Computed values

Al3GaN4 (space group No. 6), uniaxial [100] strain of +2.4% by PBEsol => longest N bond length in the first coordination shell 1.961 Å, average transverse strain -0.585 %
Hf2N4NbTi (space group No. 65), -0.5% (001) biaxial strain by PBEsol => longest N bond length in the first coordination shell 2.241 Å, out-of-plane strain normal to (001) 0.369 %
BInN2 (space group No. 8), uniaxial [010] strain of +3% by r2SCAN => longest N bond length in the first coordination shell 1.570 Å, average transverse strain -0.612 %
AlBN2 (space group No. 12), at a pressure of 4.5 GPa by rev-vdW-DF2 => longest N bond length in the first coordination shell 1.545 Å, relative volume change -11.00 %
Ge2N8SiSn3 (space group No. 6), uniaxial [100] strain of -0.75% by PBE => longest N bond length in the first coordination shell 2.058 Å, average transverse strain 0.213 %
GeSi2N4 (space group Imma), -2.4% biaxial strain in the (001) plane by PBE => longest N bond length in the first coordination shell 2.013 Å, out-of-plane strain normal to (001) 1.773 %
YSc2InN4 (space group Pmmm), +3% biaxial strain in the (100) plane by PBEsol => longest N bond length in the first coordination shell 2.406 Å, out-of-plane strain normal to (100) -1.381 %
Al3N4Sc (space group No. 8), -1% (100) biaxial strain by r2SCAN => longest N bond length in the first coordination shell 2.123 Å, out-of-plane strain normal to (100) 0.926 %
NbCrN2 (space group Pmm2), -1.2% uniaxial strain along [001] by PBEsol => longest N bond length in the first coordination shell 2.146 Å, average transverse strain 0.252 %
In5GaN6 (space group Cm), -0.8% uniaxial strain along [001] by LDA => longest N bond length in the first coordination shell 2.163 Å, average transverse strain 0.269 %
CN4Nb4Ti (space group No. 12), uniaxial [100] strain of +1% by r2SCAN => longest N bond length in the first coordination shell 2.261 Å, average transverse strain -0.314 %
In2Ga5AlN8 (space group Cm), +1.5% biaxial strain in the (100) plane by PBEsol => longest N bond length in the first coordination shell 2.169 Å, out-of-plane strain normal to (100) -0.838 %